First-principles data

PBEsol predicts that the (100) surface of Sr2Pd4As3 (space group I-4m2) (6.4 Å film) has a work function of 3.87 eV.
HSE06 gives the (110) Ge3Se4 surface (space group C2/m, #12) (film 10.7 angstroms in thickness) a work function of 5.07 eV.
PBEsol gives a neutral Sb-on-Te antisite defect (6-fold site) in a sheet of Bi2Sb2Se3Te3 (supercell size: 20 atoms) (remark: doubtful) a work function of 5.19 eV.
PBEsol gives the (11-20) Ca2MgIn6 surface (space group P-3m1, #164) (film 9.6 angstroms in thickness) a work function of 3.96 eV.
r2SCAN+D3(BJ) predicts that an isolated sheet of SbSe (space group C2/m, #12) (layer count 1) (remark: doubtful) has a work function of 4.67 eV.
r2SCAN gives a (110)-oriented film of ScPt2In (t ≈ 9 Å, outermost In atoms replaced with Al) a work function of 4.15 eV.
BEEF-vdW predicts that the (110) TaPt8 surface (space group I4/mmm, #139) (film 11.8 angstroms in thickness) has a work function of 5.53 eV.
r2SCAN predicts that a (100) film of SrMg2PtGa (about 9 Å thick, with In for the outermost Ga) has a work function of 3.42 eV.
TM gives the (100) facet of iridium diboride (IrB2) (space group Pmmn, #59) (film 7.8 angstroms in thickness) a work function of 5.18 eV.
r2SCAN gives the (100) surface of CoAl3 (space group P42/mnm) (6.2 Å film) a work function of 4.32 eV.
r2SCAN gives the (010) Cu6Zn5Al surface (space group Cmmm, #65) (film 18.9 angstroms in thickness) a work function of 4.85 eV.
HSE06 gives the (110) surface of HfZr2TiN4 (space group P4mm) (6.7 Å film) a work function of 2.09 eV.
HSE06 gives the (001) TaNi surface (space group P4/nmm, #129) (film 5.8 angstroms in thickness) a work function of 4.49 eV.
HSE06 predicts that the (110) HfZr2NbN4 surface (space group P4/mmm, #123) (film 11.2 angstroms in thickness) has a work function of 2.19 eV.
HSE06 gives the (010) CoCu4Al5 surface (space group C2/m, #12) (film 4.0 angstroms in thickness) (remark: doubtful) a work function of 4.52 eV.
PBEsol gives the (010) Sc6Se5S surface (space group C2/m, #12) (film 11.4 angstroms in thickness) a work function of 3.16 eV.
HSE06 gives the (110) Mg4Sc5Al surface (space group P4/mmm, #123) (film 9.9 angstroms in thickness) a work function of 3.90 eV.
r2SCAN+SOC predicts that the (10-10) surface of Mg6AuBi2 (space group P-62m) (6.6 Å film) has a work function of 3.89 eV.
r2SCAN predicts that the (110) surface of TiFe2Si (space group Fm-3m) (4.0 Å film) (remark: doubtful) has a work function of 4.02 eV.
PBEsol predicts that the (100) Mn2FeNi surface (space group I-4m2, #119) (film 7.0 angstroms in thickness) (remark: doubtful) has a work function of 4.53 eV.
HISS predicts that the (001) Pt2Ag3 surface (space group I4/mmm, #139) (film 10.3 angstroms in thickness) has a work function of 4.26 eV.
WC gives the (010) surface of TaNb2Mo3 (space group Amm2) (8.0 Å film) a work function of 3.42 eV.
r2SCAN+rVV10 gives the (110) Ti5Ni3 surface (space group P4/mmm, #123) (film 10.5 angstroms in thickness) a work function of 4.00 eV.
r2SCAN gives the (100) BaPdGe3 surface (space group I4mm, #107) (film 9.1 angstroms in thickness) a work function of 3.69 eV.
v2-sregTM predicts that the (110) TiTa2Mo3 surface (space group P4/mmm, #123) (film 9.0 angstroms in thickness) has a work function of 4.69 eV.
PBEsol predicts that the (010) Mg2Ga2Al3 surface (space group C2/m, #12) (film 10.1 angstroms in thickness) has a work function of 4.27 eV.
HSE06+D3(BJ) gives an isolated sheet of Ti2SiAsTe2 (space group P-4m2, #115) (thickness of 3 layers) (remark: doubtful) a work function of 4.77 eV.
rev-vdW-DF2 gives the (10-10) surface of Ca2Pd6As3 (space group P-62m) (6.3 Å film) a work function of 3.76 eV.
MS-PBEl predicts that the (101) Mg2Pd surface (space group I4/mcm, #140) (film 8.4 angstroms in thickness) has a work function of 3.75 eV.
PBEsol predicts that the (010) TiIrGe surface (space group Pnma, #62) (film 7.9 angstroms in thickness) has a work function of 4.51 eV.
vdW-DF2 predicts that the (110) TaPd5Zn4 surface (space group P4/mmm, #123) (film 8.0 angstroms in thickness) has a work function of 4.82 eV.
TM gives the (110) IrRh2Pt surface (space group P4/mmm, #123) (film 9.6 angstroms in thickness) a work function of 5.35 eV.